Simulation summary

Task: estimate the r2SCAN-D4//PBE0-D3(BJ) result for the gas-phase reaction SeMe(SH) → SeMe + SH (remark: not checked against measurements).
Answer: bond dissociation enthalpy at 298 K 235.8 kJ/mol

Q: What does r2SCAN meta-GGA give for an O atom (bonded to 2 In and 2 Zn; 2.76 Å from the defect) at an O vacancy holding two H (charge +2; as one H on metal and a hydroxyl; the missing O was bonded to 3 In and 1 Ga; nearest metals In at 2.1 Å, In at 2.2 Å, Ga at 2.3 Å, In at 2.4 Å and Ga at 3.4 Å) in amorphous InGaZnO4 (remark: not checked against measurements; a learned potential made the glass; without the cell's charged background, about 0.2 eV higher per unit of positive charge; with the core hole its sign may differ)?
A: The initial-state O 1s binding-energy shift (relative to its element's mean in the defect-free film) is -0.28 eV and the initial-state O 1s binding-energy shift (relative to the same atom without the defect) is 0.28 eV.

Q: What does r2SCAN meta-GGA give for aluminum at the coincidence-site-lattice interface between copper (111) and tantalum-terminated rock-salt TaN(111) (solute on an Cu site, 1.2 Å from the interface, 0.72 nm²/solute, 13:9 matched surface cells, rotated 13.9°, TaN strained by -2.3%/-2.3%) (remark: not checked against measurements; an idealized interface, with no sites tried inside the TaN; the partner has distorted)?
A: The segregation energy from a substitutional site in bulk Cu (negative if bound) is -0.14 eV.

Q: What does RPBE//rev-vdW-DF2 give for SiH4* → SiH3* + H* on Mo(110) already carrying 4.5 × 10¹⁴ N(CH3)2/cm² (slab area 1.12 × 10⁻¹⁴ cm² per cell) (remark: the layer rearranges into a higher form than its reference, and a lower one may exist)?
A: The reverse activation barrier from the separately adsorbed products is 1.11 eV and the energy of the transition state relative to the gas-phase reactant is 0.03 eV.

Q: What does RPBE//rev-vdW-DF2 give for an adlayer of atomic Ti on Si-terminated C49-TiSi2(021) (axes a < c < b) (1.36 nm² cell) (remark: not checked against measurements; the surface itself rearranges; lies above a mixture of thinner and denser layers in rev-vdW-DF2)?
A: The mean formation energy per adsorbate (7.4 per nm², against Ti(s)) is -0.15 eV.

Q: What does r2SCAN meta-GGA give for an O atom (bonded to 1 In and 3 Zn; 3.18 Å from the defect) at an O vacancy holding one H (charge -1; as H on metal; the missing O was bonded to 3 In; nearest metals In at 1.9 Å, In at 2.2 Å, In at 2.4 Å, In at 2.5 Å and Ga at 3.6 Å) in non-crystalline In–Ga–Zn oxide with [In]:[Ga]:[Zn] = 5:1:6 (remark: not checked against measurements; a learned potential made the glass; it may ionize in a larger cell; metals trap two of the electrons, and in HSE06 such forms are almost never as stable as charge +1; includes a lasting rearrangement of the glass; without the cell's charged background, about 0.2 eV higher per unit of positive charge; with the core hole its sign may differ)?
A: The initial-state O 1s binding-energy shift (relative to its element's mean in the defect-free film) is 0.14 eV and the initial-state O 1s binding-energy shift (relative to the same atom without the defect) is 0.17 eV.

Task: estimate the HSE06 ΔSCF on r2SCAN geometries result for an O atom (neighbours Zn at 1.89 Å (which has 4 O), Zn at 1.96 Å (5 O), In at 1.98 Å (5 O); 2.5 Å from the defect) at an O vacancy holding one H (charge -1; as H on metal; the missing O was bonded to 4 In; nearest metals Ga at 1.7 Å, In at 1.7 Å, In at 1.8 Å, In at 3.2 Å and Zn at 3.6 Å) in non-crystalline In–Ga–Zn oxide with [In]:[Ga]:[Zn] = 4:1:1 (remark: not checked against measurements; a learned potential made the glass; it may ionize in a larger cell; metals trap two of the electrons, and in HSE06 such forms are almost never as stable as charge +1; without the cell's charged background, about 0.2 eV higher per unit of positive charge).
Answer: core-level O 1s binding-energy shift (relative to its element's mean in the defect-free film) -0.76 eV

Q: What does r2SCAN meta-GGA give for interstitial K in monoclinic ZrO2 (P21/c) (in the lowest form on its migration path) (remark: a rival form or path lies close; not checked against measurements)?
A: The lowest principal value of the elastic dipole (positive if it expands the crystal) (charge +1, Fermi level at the valence band top) is 10.1 eV, the middle principal value of the elastic dipole (positive if it expands the crystal) (charge +1, Fermi level at the valence band top) is 20.5 eV and the highest principal value of the elastic dipole (positive if it expands the crystal) (charge +1, Fermi level at the valence band top) is 21.1 eV.